First-principles data

1. ordered FeSn0.5Ge0.5 (P2_1, no. 4): r2SCAN meta-GGA net magnetic moment μ 0.00 μ_B/atom
2. Ir2AsO5 (Pnma): r2SCAN+rVV10 net magnetic moment μ 0.00 μ_B/atom
3. FeTh2N4 (I4/mmm, no. 139): DFT (PBEsol) (remark: the magnetic order is undecided) net magnetic moment μ 0.30 μ_B/atom
4. CrPoBr (P2_1/m, no. 11): r2SCAN+rVV10 net magnetic moment μ 0.00 μ_B/atom
5. KTa20Te10 (I4/m, no. 87): r2SCAN meta-GGA net magnetic moment μ 0.00 μ_B/atom
6. BaBiPdNbO6 (R3, no. 146): HSE06 hybrid DFT net magnetic moment μ 0.00 μ_B/atom
7. CaCl2F8 (C2/c): r2SCAN meta-GGA net magnetic moment μ 0.00 μ_B/atom
8. Y2CuFeO5 (Pmn2_1, no. 31): HSE06 hybrid DFT net magnetic moment μ 0.00 μ_B/atom